Simulation summary

formula; case; method; remark; result
bare Cu(111) slab; "surface Cu atom (bonded to H and 9 Cu, and to Si of the adsorbate; 0.1 Å above the adsorbate-free surface's top heavy atom) beside intact adsorbed SiH3, surface concentration Γ = 1.14 nm⁻²"; PBEsol ΔSCF on r²SCAN+rVV10 geometries; its lab check passed, but had no case like this; "Cu 2p3/2 core-level binding energy relative to E_F (calibrated against one experimental peak) 933.00 eV; E_B(Cu 2p3/2) − E_B(substrate Cu 2p3/2) 0.19 eV"
H2O/2OH defect from one additional water molecule in amorphous In-Ga-Zn-O (cation composition 1:1:2); at a site beside a void where it rests at charge 0 as two hydroxyls, with O bonded to Ga at 1.86 Å, In at 2.21 Å, and O bonded to Zn at 1.96 Å, Zn at 2.11 Å, In at 2.22 Å; DFT-HSE06; "a learned potential made the glass; not checked against measurements, and a related check on crystals missed; one site in one model"; E(2 OH) − E(intact molecule) -0.95 eV
Ge; Cu substitutional, q = -3, n_def = 1 × 10²⁰ cm⁻³, no scattering by free carriers; r²SCAN + T-matrix and Boltzmann transport; "this method missed its lab check on dopants that give free carriers; sensitive to a small gap between the defect's levels"; "phonon thermal conductivity at 200 K 56.3 W m⁻¹ K⁻¹; phonon thermal conductivity at 400 K 31.3 W m⁻¹ K⁻¹; phonon thermal conductivity at 600 K 21.8 W m⁻¹ K⁻¹"
fcc Ir Σ9 (114)[1-10] symmetrical tilt grain boundary with Si impurity; solute on the Ir site 2.7 Å away from the interface plane, boundary area of 1.25 nm² per solute atom; DFT-r2SCAN; this method missed its lab check; impurity segregation energy with respect to the substitutional position in bulk Ir (negative = attractive) -0.68 eV
overlayer of CH3O on Si-terminated TiSi(210) (b < c < a setting); 0.97 nm² of surface per periodic cell; r²SCAN+rVV10//rev-vdW-DF2; not checked against measurements; "adlayer formation energy per adsorbate at 1.0 nm⁻², from CH4(g), H2O(g) and H2(g) -0.02 eV; adlayer formation energy per adsorbate at 2.1 nm⁻², from CH4(g), H2O(g) and H2(g) -0.03 eV; adlayer formation energy per adsorbate at 3.1 nm⁻², from CH4(g), H2O(g) and H2(g) 0.00 eV; adlayer formation energy per adsorbate at 4.1 nm⁻², from CH4(g), H2O(g) and H2(g) 0.01 eV; adlayer formation energy per adsorbate at 6.2 nm⁻², from CH4(g), H2O(g) and H2(g) 0.07 eV; adlayer formation energy per adsorbate at 8.2 nm⁻², from CH4(g), H2O(g) and H2(g) 0.19 eV"
gaseous Ti(OH); name: hydroxotitanium; ωB97M-V without VV10//ωB97X-D3(BJ); "not checked against measurements; a ground state's spin is unsure"; average static electronic dipole polarizability 14.9 Å3
gaseous CuFCl; name: chlorofluorocopper; ωB97X-D3(BJ); -; "harmonic wave number ν̃ of vibration 1 of 4 in order of increasing energy 106 1/cm; harmonic wave number ν̃ of vibration 2 of 4 in order of increasing energy 110 1/cm; harmonic wave number ν̃ of vibration 3 of 4 in order of increasing energy 418 1/cm; harmonic wave number ν̃ of vibration 4 of 4 in order of increasing energy 689 1/cm"
gas-phase dissociative electron attachment e⁻ + BMe2(OSiMe3) → BMe(OSiMe3)⁻ (rearranged) + CH3; -; r²SCAN-D4//ωB97X-D3(BJ); not checked against measurements; thermochemical onset at 0 K 2.88 eV
bcc Mo(110) / 3 atomic planes of Ta-terminated rock-salt TaN(111) / fcc Cu(111) junction; bottom layer first, near-coincidence cell with 10, 9 and 12 surface unit cells, strain no more than 3.8%, twist angles between neighbouring crystals' close-packed directions θ_1 = 0°, θ_2 = 29°; RPBE; "the same calculation in r2SCAN missed its lab check; an idealized interface"; "work of adhesion (W_adh) of the TaN interlayer to the lower Mo 5.21 J m-2; work of adhesion between the TaN and the upper Cu 3.20 J m-2"
C impurity at the coincidence interface of (111)-oriented Rh and (0001)-oriented Ti; 1 solute per 1.00 nm², 16:13 surface unit cell match, twist angle 13.9°, Ti strain 1.6% and 1.6%; DFT-r2SCAN; "this method missed its lab check; an idealized interface, with no sites tried inside the Ti; a lower structure may exist; the conductor would break within itself first"; "ΔW_sep per solute atom (Rice-Wang), solute on the Rh fracture surface, negative for embrittlement -0.15 eV; solute-induced change in work of separation, with the solute on the Rh side after fracture -0.02 J m-2"
pair of neutral Lu and Tl atoms in vacuum; zero of energy at infinitely separated atoms, lowest electronic state obtained; scalar-relativistic ωB97M-V; not checked against measurements; "interaction potential at an internuclear distance of 0.45 Å 7622.3 eV; interaction potential at an internuclear distance of 0.5 Å 5357.9 eV; interaction potential at an internuclear distance of 0.6 Å 2725.4 eV; interaction potential at an internuclear distance of 0.7 Å 1501.6 eV; interaction potential at an internuclear distance of 0.8 Å 866.1 eV; interaction potential at an internuclear distance of 0.9 Å 517.4 eV"
gaseous RhMeF; name: fluoro(methyl)rhodium; B2GP-PLYP-D3(BJ)//ωB97X-D3(BJ); -; ΔE_el(doublet → quartet) 0.35 eV